1. CdS (R3m), (11-20) surface, 6.2 Å film: DFT-r2SCAN E$_{vac}$ − E$_{CBM}$ 3.9 eV; vs experiment: CdS (P63mc): electron affinity = 4.5 eV (n-type)
2. Cu$_3$Sr, film with its surfaces parallel to the (11$\bar{2}$0) planes, slab thickness of about 10 Å: DFT-HSE06 (remark: doubtful) N(E) within ~0.2 eV of E$_F$ 0.420 states/eV per atom
3. BaMg2AgGe (I4mm), Zn substituting for Ge, 1 in 5: DFT-PBEsol ΔE$_{sub}$ 1.2 eV
4. Sr2TeBr2 (P-3m1), (11-20) surface, 7.1 Å film: DFT-PBEsol computed E$_{gap}$ 2.2 eV
5. GdZnAsO (P4/nmm), neutral As-on-Gd antisite, 32-atom cell: DFT-r2SCAN computed max. energy gap near E$_F$ 1.233 eV, computed energy gap between occupied and unoccupied states 1.233 eV
6. 9R-RuBaO$_3$ (R$\bar{3}$m, #166): AM05 N(E) within ~0.4 eV of E$_F$ 0.607 states/eV per atom
7. Sn$_6$InCu$_3$Au$_2$(10$\bar{1}$0) (P$\bar{3}$m1, #164), thickness t = 7.4 Å: DFT-PBEsol computed E$_{gap}$ 0.0 eV
8. LiNbO3-type ULiO$_3$: DFT-HSE06 highest spin moment of any atom 0.877 μB
9. half-Heusler TiPtGe (F-43m), Rh substituting for Ge, 1 in 8: MVS (remark: doubtful) total spin moment per cell 0.922 μB, highest spin moment of any atom 0.445 μB
10. Ru2CoAl3 (P4/nmm), neutral Al-on-Ru antisite (site 2 of 2), 24-atom cell: GAM N(E) within ~0.4 eV of E$_F$ 0.436 states/eV per atom
11. Cd$_6$Se$_5$Te(10$\bar{1}$0) (P31m, #157), thickness t = 6.5 Å: DFT-PBEsol γ$_{surf}$ 0.3 J/m2
12. Al$_6$MnSi$_2$(10$\bar{1}$0) (P$\bar{6}$2m, #189), thickness t = 17.7 Å: BEEF-vdW computed E$_{gap}$ 0.0 eV
13. Sc$_7$Te (Cmcm, #63), tellurium-site phosphorus, 1 in every 4 substituted: DFT-PBEsol (remark: doubtful: it relaxed to a cell whose proportions differ from the given one's by over 8%) ΔE$_{sub}$ -0.5 eV
14. GaCoRuV (P4mm, #99): PET-OMat-S (machine-learned potential) elastic stiffness c44 94.81 GPa, isotropic Poisson ratio (VRH) 0.311, longitudinal wave velocity of the polycrystalline aggregate 5.841 km/s, S-wave velocity of the polycrystalline material 3.057 km/s, Debye temperature from elastic constants 434.0 K
15. Sc3Sb2S (P-3m1), (10-10) surface, 13.6 Å film: v2-sregTM N(E) within ~0.2 eV of E$_F$ 0.473 states/eV per atom
16. GaPd$_2$MgSr (I$\bar{4}$m2, #119): PET-OMat-S (machine-learned potential) Hill-averaged shear modulus G$_H$ 17.81 GPa, E$_{VRH}$ 48.65 GPa, elastic stiffness c11 76.05 GPa, elastic stiffness c12 45.77 GPa, elastic stiffness c13 55.20 GPa, elastic stiffness c33 83.24 GPa
17. NiFe$_7$ (R$\bar{3}$m, #166), neutral iron vacancy defect (site 3 of 4), periodic cell with 32 atoms: WC N(E) within ~0.4 eV of E$_F$ 0.907 states/eV per atom, spin polarisation near the Fermi level -33.05 %, total spin moment per cell 72.87 μB, highest spin moment of any atom 2.716 μB
18. Hf$_2$ScB$_6$ (P$\bar{3}$1m, #162), hafnium-site zirconium, 1 in every 12 substituted: DFT (LDA) N(E) within ~0.4 eV of E$_F$ 0.178 states/eV per atom
19. Cd7HgS4Se4 (P1), neutral Cd vacancy (site 3 of 7), 32-atom cell, from the pure elements: r2SCAN+D4+SOC (remark: doubtful: it includes the strain energy of another functional's geometry) energy of formation 4.1 eV
20. ordered Mg$_{0.5}$Cd$_{0.5}$S$_{0.75}$Se$_{0.25}$ (R3m, #160), cadmium-site mercury (next to 1 S and 3 Se), 1 in every 8 substituted: DFT-PBEsol computed max. energy gap near E$_F$ 1.050 eV, computed energy gap between occupied and unoccupied states 1.050 eV
21. In$_3$AsSSe$_2$(100) (Pmn2$_1$, #31), thickness t = 8.2 Å: HISS E$_{vac}$ − E$_{CBM}$ 4.2 eV
22. TlCaSCl (R3m, #160), two-dimensional structure, 1 ML: optB88-vdW computed E$_{gap}$ 2.8 eV
23. PtZn3 (Pm-3m), neutral O interstitial, 32-atom cell: DFT-PBEsol (remark: doubtful) N(E) within ~0.4 eV of E$_F$ 0.251 states/eV per atom
24. Y2NiAl8 (P4/mmm), neutral Y vacancy, 33-atom cell, from the pure elements: DFT (LDA) (remark: doubtful: it includes the strain energy of another functional's geometry) energy of formation 3.0 eV
25. InTl$_4$Br$_5$ (I4/m, #87): PET-MAD-S 1.6 (machine-learned potential) lowest zone-centre optic mode frequency (negative when imaginary) -34.13 1/cm
26. Cu$_4$Ag$_5$ (C2/m, #12), silver-site platinum (site 2 of 3), 1 in every 20 substituted: DFT-HSE06 (remark: doubtful: it includes the strain energy of another functional's geometry) ΔE$_{sub}$ -0.5 eV
27. TaNb2Ru5 (Pbam), Zr substituting for Ta, 1 in 4: DFT-PBEsol N(E) within ~0.4 eV of E$_F$ 0.618 states/eV per atom
28. ordered BeSn$_{0.5}$Ge$_{0.5}$P$_2$ (I$\bar{4}$, #82), germanium-site lead, 1 in every 4 substituted: DFT (LDA) (remark: doubtful: it includes the strain energy of another functional's geometry) ΔE$_{sub}$ 1.1 eV
29. Sc4RhPd3 (P4/mmm), (110) surface, 11.3 Å film: DFT-PBEsol γ$_{surf}$ 1.4 J/m2
30. Ti$_2$BN(001) (Cmcm, #63), thickness t = 9.0 Å: DFT-PBEsol N(E) within ~0.2 eV of E$_F$ 0.451 states/eV per atom
31. NbS$_2$Br$_2$ (C2/m, #12): HSE06+D3 computed direct gap E$_g$,dir 2.462 eV
32. AlZnCuPd(110) (P4mm, #99), thickness t = 6.4 Å: HISS computed E$_{gap}$ 0.0 eV